Sn4TeSe3 (Pm, No. 6) by r²SCAN+rVV10 => bulk modulus 29 GPa
Zn6Sc2Si3 (P-62m, No. 189) by DFT-r2SCAN => bulk modulus 97 GPa
In9Mg2Sr (P4/mmm, No. 123) by DFT-r2SCAN => bulk modulus 42 GPa
Sc4Ni3Pd (R-3m) by DFT-r2SCAN => bulk modulus 117 GPa
Ru5ZrHf4 (P4/mmm, No. 123) by DFT-r2SCAN => bulk modulus 206 GPa
SnPd3Mn2 (C2/m, No. 12) by DFT-r2SCAN => bulk modulus 138 GPa
BaGeV2O8 (P-3, No. 147) by DFT-r2SCAN => bulk modulus 39 GPa
BaSr2VF8 (P2/m) by r²SCAN+U => bulk modulus 70 GPa